(100)-oriented orthorhombic AuNi<sub>2</sub>La<sub>2</sub> surface [Cmmm], 7.8 Å film by DFT-PBEsol => γ<sub>surf</sub> 1.29 J/m^2
cubic MnTl<sub>2</sub>MgF<sub>6</sub> [Fm-3m], O substitutional on F (O<sub>F</sub>), 1 in 18 by DFT (r2SCAN) => lattice parameter along the a axis 8.264 Å, mean dopant–neighbour distance over the 2 closest atoms 1.922 Å, relative change in mean atomic volume -1.570 %
rhombohedral ordered In<sub>0.875</sub>Ga<sub>0.125</sub>Se [R3m], sheet, 1 layer by rMS-RPBEl (remark: doubtful) => E<sub>vac</sub> − E<sub>CBM</sub> 4.08 eV
monoclinic BiLaK<sub>2</sub>Se<sub>4</sub> [P2/m] by LAK => volume 32.3 Å3/atom
(100)-oriented monoclinic AlAg<sub>2</sub> surface [C2/c], 10.6 Å film by DFT (r2SCAN) => γ<sub>surf</sub> 1.07 J/m^2
Ba2CaRuO6 [Fm-3m] by DFT (r2SCAN) (remark: not the ground state) => stiffness matrix element C44 52.18 GPa, largest single-site spin moment (m<sub>max</sub>) 1.202 μB, Poisson's ratio (Hill) 0.287, longitudinal acoustic velocity (polycrystalline average) 5.897 km/s, polycrystalline shear wave velocity 3.221 km/s, Debye temperature from elastic constants 438.4 K
Ag<sub>3</sub>Pt, (010) film, about 8 Å thick ({110} on the underlying cubic axes), with Cd for the outermost Ag by hybrid DFT (HSE06) => work function 3.82 eV
(100)-oriented tetragonal In<sub>8</sub>Ag surface [I4/mmm], 4.9 Å film by r2SCAN+rVV10 (remark: doubtful: it includes the strain energy of another functional's geometry) => γ<sub>surf</sub> 0.65 J/m^2
CoNi4 [I4/m], (110) surface, 3.9 Å film by DFT (r2SCAN) => mean nearest-neighbor separation 2.351 Å, slab thickness between the outermost nuclei 2.920 Å, shortest interatomic distance 2.340 Å
tetragonal MgRbSb [P4/nmm], neutral Sb antisite on the Mg site (Sb<sub>Mg</sub>), 48-atom cell by hybrid DFT (HSE06) => calculated largest eigenvalue gap in the neighborhood of the Fermi level 1.111 eV, calculated energy separation between the highest filled and lowest empty states 0.000 eV
monoclinic Ge<sub>2</sub>Si<sub>3</sub>C<sub>3</sub> [Pm], B substitutional on Ge (B<sub>Ge</sub>) (site 2 of 2), 1 in 8 by DFT (r2SCAN) (remark: doubtful) => energy of substitution -0.75 eV
Hf4Nb2TiC7 [Imm2], Ge substituting for C (site 3 of 7), 1 in 14 by DFT-PBEsol => energy of substitution 2.75 eV
CaPt3Ga2 [P6/mmm] by hybrid DFT (HSE06) (remark: doubtful) => density of states within about 0.4 eV of the Fermi energy 0.187 states/eV per atom
Nb4Mn4Ni4AlGa3 [P-43m] by hybrid DFT (HSE06) (remark: doubtful: it includes the strain energy of another functional's geometry) => energy of mixing ΔE<sub>mix</sub> (reference states: NbMnNiAl and NbMnNiGa, both in space group F-43m) -0.282 meV per atom
tetragonal PtW<sub>4</sub>Ta<sub>5</sub> [P4/mmm] by DFT (r2SCAN) => density of states within about 0.2 eV of the Fermi energy 0.651 states/eV per atom
orthorhombic NbMn<sub>2</sub>Ge [Ama2] by PET-OMat-S (machine-learned potential) => Voigt–Reuss–Hill shear modulus 55.98 GPa, aggregate Young's modulus Y (VRH) 145.1 GPa, maximum phonon frequency at Γ (simulation cell) 299.8 1/cm, energy of mixing ΔE<sub>mix</sub> (reference states: Mn<sub>3</sub>Ge and Nb<sub>3</sub>Ge, both in space group Pm-3n) 24.35 meV per atom, Poisson's ratio (Hill) 0.296, longitudinal acoustic velocity (polycrystalline average) 4.819 km/s
(110)-oriented cubic Al<sub>2</sub>RhRu surface [Fm-3m], 6.3 Å film by MVS (remark: doubtful) => density of states within about 0.2 eV of the Fermi energy 0.585 states/eV per atom
monoclinic ordered In<sub>0.375</sub>Ga<sub>0.125</sub>Al<sub>0.5</sub>As [Pm], B substitutional on Al (B<sub>Al</sub>) (site 2 of 4), 6.25% B by hybrid DFT (HSE06) => calculated largest eigenvalue gap in the neighborhood of the Fermi level 1.445 eV, calculated energy separation between the highest filled and lowest empty states 1.445 eV
(110)-oriented tetragonal PdRh<sub>3</sub> surface [P4/mmm], 7.6 Å film by DFT-PBEsol => γ<sub>surf</sub> 2.60 J/m^2
tetragonal CuZnAg<sub>8</sub>La<sub>10</sub> [I4/mmm] by r2SCAN+D3(BJ) (remark: doubtful: it includes the strain energy of another functional's geometry) => E<sub>form</sub> -0.23 eV atom⁻¹
TaWGe [P31m] by DFT (r2SCAN) => lattice parameter along the a axis 7.051 Å, c lattice constant 3.328 Å
trigonal Mo<sub>2</sub>WSe<sub>2</sub>Te<sub>4</sub> [P3m1], S substitutional on Te (S<sub>Te</sub>) (site 2 of 4), 1 in 28 by PET-OMat-S (machine-learned potential) (remark: doubtful: it includes the strain energy of another functional's geometry) => energy of substitution -0.97 eV
tetragonal NiRuTi<sub>2</sub>Sb<sub>2</sub> [I-42d] by SevenNet-l3i5 (machine-learned potential) => E<sub>form</sub> -0.62 eV atom⁻¹
monoclinic ordered Cs<sub>0.5</sub>K<sub>0.5</sub>O [C2/c], Ba substitutional on K (Ba<sub>K</sub>), 1 in 8 by DFT (r2SCAN) => energy of substitution -0.30 eV